First-principles data

DFT (r2SCAN) gives cubic Ir (space group Fm-3m) (under uniaxial compression along [110], all other stress components relaxed) (remark: past the first instability in r2SCAN) a length of the most stretched Ir–Ir bond at 12% compressive strain of 2.726 angstrom, a length of the most stretched Ir–Ir bond at 14% compressive strain of 2.740 angstrom, a length of the most stretched Ir–Ir bond at 16% compressive strain of 2.768 angstrom, a length of the most stretched Ir–Ir bond at 17.4% compressive strain of 2.813 angstrom, a length of the most stretched Ir–Ir bond at 18% compressive strain of 2.839 angstrom and a length of the most stretched Ir–Ir bond at 18.5% compressive strain of 2.885 angstrom.

DFT (r2SCAN) predicts that an O atom (bonded to 2 Ga and 1 Zn at 1.83 to 2.04 Å) in InGaZnO4 (amorphous, low density, 4.75 g/cm³) (pristine, quenched model 4) (remark: such values missed their lab check; a learned potential made the glass) has a nuclear quadrupole coupling constant C_Q of ¹⁷O of -4.66 MHz and a quadrupolar asymmetry parameter ηQ of 0.75.

scalar-relativistic CCSD(T) gives an isolated pair of neutral P and Cl atoms (lowest electronic state found, relative to the separate atoms) (remark: not checked against measurements) an interaction energy at a separation of 0.45 Å of 871.7 eV, an interaction energy at a separation of 0.5 Å of 646.1 eV, an interaction energy at a separation of 0.6 Å of 380.9 eV, an interaction energy at a separation of 0.7 Å of 242.9 eV, an interaction energy at a separation of 0.8 Å of 163.9 eV and an interaction energy at a separation of 0.9 Å of 111.1 eV.

LC-ωPBE-D3(BJ)/SMD//B3LYP-D4 gives Si–O bond cleavage in SiF3-OSiH3 (a cluster model of SiO2) by H2PO4⁻ in aqueous solution (1 M etchant, 3 more waters treated explicitly, associative channel) (remark: this method missed its lab check; no saddle was found, so a constrained structure stands in for it) a G_rel of the 1st TS (forming Si–O bond, 25 °C, zero at separated reactants) of 24.6 kJ/mol.